First-principles data

| crystal | space group | system | theory | remark | result |
|---|---|---|---|---|---|
| HfO2 | - | recoiling Hf atom, monoclinic baddeleyite structure, axes a < b < c, β = 99°, bonded to 7 O, 192-atom cell at 0 K, kicked about 3° off [-100], 46° from pointing at a bonded neighbour, on a line that passes 0.9 Å from the O atom 3.4 Å ahead, one trajectory after a recoil of 46.9 eV | RPBE on r2SCAN geometries | not checked against measurements | potential energy over the perfect crystal's (at the trajectory's highest frame) 30.42 eV |
| AlN (10-10) facet with one Al–NH2 bond per top Al and one N–H bond per top N | - | reaction N-AlMeCl* + NH2 → N-AlCl(NH2)* + Me (ligand's substitution by a radical; following N-H* + AlMe2Cl → N-AlMeCl* + CH4; the grafted Al is bonded to one N and one NH2 of the surface), 0.93 nm² supercell | r2SCAN+rVV10 | - | zero-point correction to the activation barrier (from the adsorbed state) 0.10 eV; zero-point correction to the transition-state energy (relative to the separated reactants) 0.13 eV; zero-point correction to the reaction energy (from the separated reactants to the separated products) 0.03 eV |
| non-crystalline SiBCN with 8 atom % H (represented by Si28B24N54C8H10) | - | reaction Si-C + CH3OH → Si-OCH3 + H-C of one molecule with one Si-C bond, at one 1.77 Å bond picked for a low product, with the attacked Si bonded to 2 N and 1 C, and the leaving C to 1 B and 2 Si at angles of 110° and 117° to the bond | r2SCAN+rVV10 | this method missed its lab check on reaction energies; the glass is a bond-switching model; other bonds change too; this glass's gap and easiest reactions may be those of defects; the molecule splits at another bond first; the attacked bond doesn't fully break | reaction energy (from the free gas and the empty glass, negative if favourable) -3.07 eV |
| SiH3CH3 on the Si-terminated CoSi2(111) surface with a precoverage of 4.0 Cp per nm² | - | surface cell area 1.49 nm² | r2SCAN+rVV10//rev-vdW-DF2 | the same calculation in rev-vdW-DF2 missed its lab check on clean surfaces; the layer has a lower arrangement that the search missed | adsorption energy (negative if bound) -0.36 eV |
| fluorinated wurtzite ZnO(10-10), with 11.9 F per nm² | - | surface O atom (bonded to 4 Zn; 1.6 Å below the adsorbate-free surface's top heavy atom) beside reacted HCl (split into Cl (on Zn) and H (on O)), coverage 0.75 per nm² | HSE06 ΔSCF on r2SCAN+rVV10 geometries | its lab check passed, but had no case like this; the surface is metastable, as it has a lower form; other products may be lower | core-level O 1s binding energy (from the vacuum level of the adsorbate-free surface, calibrated to one measured line) 537.47 eV; core-level O 1s binding-energy shift (relative to the substrate's own line) 0.23 eV |
| the aqueous oxidation of the Si-B bond of SiH2(OH)-BH3⁻ (a cluster model of boron-doped silicon) by H2O2 with HCl | - | 3 further explicit waters, etchant at 1 mol/L, its parts already together, one-step oxidation | PBE0-D3(BJ)/SMD//B3LYP-D4 | this method missed its lab check | Gibbs energy of the reactant complex relative to the separated reactants (25 °C) -1.7 kJ/mol; Gibbs energy of the transition state relative to the separated reactants (Si-O forms, B-O forms, Si-B breaks, O-O breaks and H transfer, 25 °C) 93.4 kJ/mol; Gibbs energy of the product complex relative to the separated reactants (25 °C) -481.4 kJ/mol |
| 4-atom Mg cluster on Si(100)-(2×1):H with one H on each dimer atom | - | most stable cluster geometry obtained, surface reaction not included | r2SCAN+rVV10 | this method missed its lab check; rests on an intact structure that is metastable against reacting with the surface | energy per atom relative to the bulk metal 1.20 eV; binding energy per atom against free atoms (positive if bound) 0.62 eV; energy to split into adsorbed clusters of 2 and 2 atoms 0.65 eV |
| clean (110) surface of GaAs | - | reaction Be (adatom) + Ga (top layer) → Be (top layer) + Ga (adatom) (incorporation of an adatom), 1.35 nm² surface cell | ωB97M-V//r2SCAN+rVV10 | not checked against measurements | incorporation energy (negative if favourable) -1.09 eV |
| amorphous oxide with a metal composition of In:Ga:Zn = 3:1:1 | - | In atom (neighbours O at 2.09, 2.10, 2.28 and 2.29 Å; H at 1.91 Å; nearest metal Ga at 3.19 Å; 1.91 Å from the defect) at an O vacancy holding one H (charge +1; as H on metal; the missing O was bonded to 4 In; nearest metals In at 2.1 Å, In at 2.2 Å, In at 2.6 Å, In at 2.6 Å and In at 3.7 Å) | r2SCAN | not checked against measurements; a learned potential made the glass; without the cell's charged background, about 0.2 eV higher per unit of positive charge; with the core hole its sign may differ | initial-state In 1s binding-energy shift (relative to its element's mean in the defect-free film) 0.78 eV; initial-state In 1s binding-energy shift (relative to the same atom without the defect) 0.33 eV |
| C | Fd-3m | N on C's site next to S on C's site, charge +2, spin 1/2, about C3v symmetry, nucleus: S with 3 C at 1.68 Å and 1 N at 1.98 Å, part of the defect, 1.98 Å from the atom with the most spin | DD-PBE0 on HSE06 geometries | - | quadrupole coupling eQVzz/h of ³³S 20.5 MHz; net spin on the atom (in its Voronoi cell) 0.353 electrons |
| wurtzite GaN | P63mc | As on N's site next to B on Ga's site, charge +2 | r2SCAN | - | Bader charge of Ga (one atom 3.9 Å from the defect's centre) 1.53 e |
| hexagonal Ti3SiC2 | P6_3/mmc | Pd diffusion by exchange with a vacancy, Si-site substitutional–vacancy pair, vacancy also on the Si site | PBEsol on r2SCAN geometries | the same calculation in r2SCAN missed its lab check; diffusion in real samples may be far faster | activation energy of diffusion with equilibrium vacancies (against bulk Si) 3.27 eV |
| amorphous oxide with a metal composition of In:Ga:Zn = 4:1:1 | - | O atom (neighbours Ga at 1.89 Å (which has 5 O), In at 2.07 Å (5 O), In at 2.24 Å (5 O)), defect-free, melt-quenched sample 5, broadened by 1 eV, energy scale aligned to the experimental peak of ZnO | r2SCAN with half a core hole | not checked against measurements; a learned potential made the glass | peak cross-section of the O K-edge absorption (1st of 5 peaks) 0.91 Mb; peak cross-section of the O K-edge absorption (2nd of 5 peaks) 0.92 Mb; peak cross-section of the O K-edge absorption (3rd of 5 peaks) 0.87 Mb; peak cross-section of the O K-edge absorption (4th of 5 peaks) 0.75 Mb; peak cross-section of the O K-edge absorption (5th of 5 peaks) 0.52 Mb |
| a-InZnO (In:Zn = 1:2) | - | In atom (bonded to 5 O; 2.45 Å from the defect) at an O vacancy holding one H (charge -1; as H on metal; the missing O was bonded to 3 In and 1 Zn; nearest metals In at 2.2 Å, In at 2.2 Å, Zn at 2.3 Å, In at 2.3 Å and In at 3.1 Å) | r2SCAN | such values missed their lab check, which had only other elements; a learned potential made the glass; it may ionize in a larger cell; metals trap two of the electrons, and in HSE06 such forms are almost never as stable as charge +1 | quadrupole coupling C_Q of ¹¹⁵In 203 MHz; field-gradient asymmetry η 0.59 |
| monoclinic HfO2(010) between Mo(110) electrodes with 5.6 more O per nm² | - | O atom (bonded to 3 Hf at 2.07 to 2.13 Å; 2.3 Å from the defect's centre; 3.7 Å into the monoclinic HfO2(010) from the electrode's outer plane) at an O vacancy (1.7 Å into the monoclinic HfO2(010) from the electrode's outer plane) in a stack | r2SCAN ΔSCF | atoms' shifts narrowly missed their lab check; one small model of the interface; the shift's zero is unsure by a few tenths of an eV | core-level O 1s binding-energy shift (relative to the mean line 3 to 5.5 Å from the metal in the monoclinic HfO2(010) without the defect) -0.14 eV |
| 2H-MoS2 (P63/mmc) doped on the Mo site to Ti/(Ti + Mo) = 12.5% (2.3×10²¹ cm⁻³) | - | layered bulk, periodic neutral impurities, cell held at the host r2SCAN+rVV10 lattice, point group -6m2 at the dopant | r2SCAN+rVV10 | not checked against measurements | mean nearest-neighbor distance of Ti 2.396 Å; displacement of Ti from the lattice site 0.00 Å; mean nearest-neighbor distance of the replaced atom in the undoped host 2.405 Å |